SrPbRu<sub>2</sub>O<sub>6</sub> (No. 31) by HSE06 → magnetic moment 0.40 μB/atom